{"compound": "Si: the Si(001) surface with 1 C and 2 O added, structure 3de8dd", "method": "DFT (r2SCAN)", "E − E_start [eV]": -2.05}
{"compound": "HfO2: monoclinic HfO2 with 1 C and 2 F added, structure ebe9c8", "method": "DFT (r2SCAN)", "E − E_start [eV]": -3.27}